SevenNet-0 (machine-learned potential) predicts that Sc3In2Al3N8 (R3m) has a C44 of 101.5 GPa and a Poisson's ratio νH in the Hill approximation of 0.324.

PET-OMAD-S (machine-learned potential) gives a neutral selenium monovacancy (site 2 of 2) in PbSnSSe (Cm) (36-atom cell, from the pure elements) an E_form of 2.00 eV.

GFN1-xTB (tight binding) gives a substitutional arsenic impurity at the germanium site (site 12 of 13) in SnGe13 (P1) (1 in 26) an average DOS within approximately ±0.4 eV of the Fermi level of 0.192 states/eV per atom.

PET-OMat-S+D3(BJ) (machine-learned potential) gives Sn4SSe7 (Cm) a wavenumber of the lowest-lying optical phonon at the Brillouin zone centre (negative if imaginary) of 34.70 cm⁻¹.

LDA gives Ag2B2TeSe3 (P1) an electron effective mass m* of 0.21 m_e.

HSE06 gives a neutral selenium monovacancy (site 4 of 4) in PtSeTe (P3m1) (36-atom cell, from the pure elements) (remark: doubtful: it includes the strain energy of another functional's geometry) an E_form of 1.56 eV.

r²SCAN gives Hg2Zn2S3Te(11-20) (P3m1) (6.1 Å film) a calculated smallest direct gap of 1.769 eV.

HISS predicts that V5Cr4Ni (P4/mmm) has a calculated energy band gap of 0.00 eV.

PBEsol predicts that LiLa2AgO2Se2 (P-4m2) has a volume per atom of 18.8 Å³ per atom.

SCAN+rVV10 predicts that K2AlGaSe4 (C2) has a volume per atom of 29.1 Å³ per atom.

HSE06 predicts that Te substituting for Ge in alpha-GeSe (Pnma) (1 in 16) has a calculated largest energy gap near the Fermi level of 1.038 eV and a calculated E_gap (HOMO-LUMO) of 1.038 eV. In the lab, undoped GeSe (orthorhombic, Pnma) shows a band gap of 1.16 eV.

r²SCAN predicts that a (010) film of MgHgS2 (about 9 Å thick (on the ordered crystal's own axes), with Cd for the outermost Hg) has an EA of 4.16 eV.

PBEsol gives a substitutional cobalt impurity at the platinum site in Zr4PtCu (P4/mmm) (1 in 4) an average DOS within approximately ±0.4 eV of the Fermi level of 0.753 states/eV per atom, a spin polarisation near the Fermi level of -2.56 %, a cell spin magnetic moment of 0.448 μ_B and a largest atomic spin magnetic moment of 0.565 μ_B.

r²SCAN predicts that a substitutional iridium impurity at the silicon site in eulytine (Bi4Si3O12) (1 in 6) has a cell spin magnetic moment of 3 μ_B and a largest atomic spin magnetic moment of 1.761 μ_B.

r²SCAN+SOC gives a neutral Al vacancy in Pd3Au2Al (C2/m) (36-atom cell) an average DOS within approximately ±0.4 eV of the Fermi level of 0.308 states/eV per atom.

optB88-vdW predicts that a substitutional phosphorus impurity at the sulfur site (next to 3 W) in WMoS2Te2 (P21/m) (1 in 8) has an average DOS within approximately ±0.4 eV of the Fermi level of 0.374 states/eV per atom.

MACE-MPA-0+D3(BJ) (machine-learned potential) predicts that V substituting for Zn in chalcopyrite ZnSnAs2 (I-42d) (1 in 8) has a substitution energy E_sub of 1.38 eV.

HSE06 gives half-Heusler ThRhSb(110) (11.7 Å film) a calculated energy band gap of 0.56 eV.

OFR2 gives Hf8CN4 (R-3m) an average DOS within approximately ±0.4 eV of the Fermi level of 0.432 states/eV per atom.

r²SCAN+rVV10 predicts that a neutral tin monovacancy (4-fold site) in Sn2GeSi3N8 (R3m) (28-atom cell, from the pure elements) has an E_form of 7.44 eV.

r²SCAN gives Mg substituting for Cd in CdSn2As2 (R-3m) (25% Mg) an a-axis length of 4.059 Å, an average distance from the dopant site to its 6 nearest neighbors of 2.865 Å and a per-atom volume change ΔV/V0 of -0.570 %.

HSE06 predicts that Be2SeTe(110) (I-42d) (9.5 Å film) has an EA of 3.51 eV.

PBEsol+DMFT predicts that Tl2TiFCl4 (P4/mmm) has a largest long-lived d-shell local moment in the paramagnetic state of 0.984 μ_B and a maximum instantaneous local moment of a d shell of 1.322 μ_B.

HSE06 gives a neutral sulfur monovacancy (next to 1 Ag, 1 Y and 2 Zr) in YAgZrS4 (Imma) (28-atom cell, from the pure elements) (remark: doubtful: it includes the strain energy of another functional's geometry) an E_form of 3.55 eV.